Calculated properties

- H<sub>3</sub>PO<sub>4</sub> attack on SiH<sub>3</sub>-OH in water with cleavage of the Si-O bond, 3 added explicit waters, c(etchant) = 1 mol/L, along the associative path: DLPNO-CCSD(T)/CBS//B3LYP-D4 plus ωB97M-V/SMD solvation (remark: this method missed its lab check) Gibbs free energy of activation ΔG‡ at 25 °C for the greatest climb from the reactants or any previously reached minimum 72.9 kJ/mol, log10 of the per-bond transition state theory rate in s⁻¹ at 25 °C in 1 M etchant 0.0